interstitial H near the interface of amorphous HfO2 on monolayer WSe2, 0.3 Å into the monolayer WSe2 from interface 1, bonded to 1 O at charge +1, bonded to 1 Hf at charge -1; HSE06+D3(BJ) (remark: one site in one model; a metastable level; its depth differs with its charge; this method missed its lab check; includes rebonding); mass-weighted displacement ΔQ between the charge states (0/-1) 8.9 amu^½ Å
formation of [Pb(C2O4)2]²⁻ from [Pb(C2O4)(H2O)2] and C2O4²⁻ with release of 2 H2O in aqueous solution, ligand, in any protonation state: oxalate; ωB97M-V/SMD//B3LYP-D4 with no outer waters (remark: this method missed its lab check; the method's mean absolute error on like measurements is 9.3 log units); log10 of the binding constant at 25 °C 8.4; standard Gibbs energy of reaction at 25 °C -48.2 kJ/mol
bare a-Al2O3, surface Al atom (bonded to 5 O, and to N of the adsorbate; 0.9 Å below the adsorbate-free surface's top heavy atom) beside reacted SiMe3(NMe2) (split into C4H12NSi (on Al and O) and CH3 (on Al)), θ = 0.90 nm⁻²; PBEsol ΔSCF on r²SCAN+rVV10 geometries (remark: its lab check passed, but had no case like this; one small patch, and a learned potential made the glass; other products may be lower); core-level Al 2p3/2 binding-energy shift (relative to the substrate's own line) 0.18 eV
dried a-SiO2 slab with a free OH coverage of 1.4 nm⁻² and strained Si exposed at the surface, C atom (bonded to H, 2 C and Zr; one of 5 alike) of intact adsorbed ZrCp(NMe2)3, θ = 0.69 nm⁻²; HSE06 ΔSCF on r²SCAN+rVV10 geometries (remark: its lab check passed, but had no case like this; one small patch, and a learned potential made the glass; the surface is metastable, as it has a lower form; partly dissociated, with a bond stretched by over 18%; at best metastable, as a reacted form is lower); core-level C 1s binding energy (from the vacuum level of the adsorbate-free surface, calibrated to one measured line) 291.32 eV